First-principles data

Task: estimate the r2SCAN result for the hexagonal Laves phase HfAl2(10-11) surface (top layer half a layer of Hf, then 2 Al and, on the other side, top layer half a layer of Hf, then HfAl).
Answer: mean surface excess energy per unit area 1.84 J m-2 and azimuthally averaged mean surface stress (tensile > 0) 2.2 N/m

Q: What does r2SCAN give for the (001) surface of FeAl3Si2 (Pbcn) (ending in Al over Al and Si and, on the other side, ending in Al over Si)?
A: The mean surface excess energy per unit area is 1.43 J m-2 and the azimuthally averaged mean surface stress (tensile > 0) is 2.2 N/m.

Q: What does r²SCAN+rVV10 give for the tetragonal In2BiAs(101) surface (No. 122) (top layer half a layer of Bi, then In)?
A: The mean surface excess energy per unit area is 0.64 J m-2 and the azimuthally averaged mean surface stress (tensile > 0) is 1.0 N/m.

Q: What does r2SCAN give for the (001) surface of Sr2Al6O11 (Pnnm) (ending in AlO2 (out of AlO4) over Sr4Al2O6 and, on the other side, ending in 2 O (out of AlO4) over Al2O2)?
A: The mean surface excess energy per unit area is 1.67 J m-2, the energy of occupied surface states above the valence band maximum is 1.06 eV, the energy separation of unfilled surface states below the conduction-band bottom is 0.83 eV and the azimuthally averaged mean surface stress (tensile > 0) is 0.4 N/m.

Task: estimate the r2SCAN result for the (112) surface of BaPdSn3 (I4mm) (ending in Pd over BaSn2 and, on the other side, ending in Sn over BaSn2).
Answer: mean surface excess energy per unit area 0.63 J m-2 and azimuthally averaged mean surface stress (tensile > 0) 0.4 N/m

Task: estimate the r²SCAN+rVV10 result for the monoclinic Cd2Sn2Sb3As(110) surface (No. 5) (top layer Sb, then Cd and, on the other side, top layer Cd, then As).
Answer: mean surface excess energy per unit area 0.61 J m-2 and azimuthally averaged mean surface stress (tensile > 0) 1.0 N/m

Q: What does r2SCAN give for the orthorhombic V2FePt3(001) surface (No. 65) (top layer V2Fe, then 3 Pt and, on the other side, top layer 3 Pt, then V2Fe)?
A: The mean surface excess energy per unit area is 2.39 J m-2 and the azimuthally averaged mean surface stress (tensile > 0) is 1.3 N/m.

Task: estimate the r2SCAN result for the cubic Li2PtSb(111) surface (No. 216) (top layer Li, then Sb and, on the other side, top layer Li, then Pt).
Answer: mean surface excess energy per unit area 0.58 J m-2 and azimuthally averaged mean surface stress (tensile > 0) -0.1 N/m